tetragonal BaAg2GeS4 [No. 121], +3% biaxial strain in the (001) plane, other dimensions held by GGA-PBEsol → E_strain 17.63 meV/atom, average in-plane normal stress (+ tensile, − compressive) 3.952 GPa
tetragonal ordered In0.5Ga0.5N [No. 115], +1% biaxial strain in the (001) plane, other dimensions held by PET-OMAD-S (machine-learned potential) → E_strain 2.676 meV/atom, average in-plane normal stress (+ tensile, − compressive) 3.141 GPa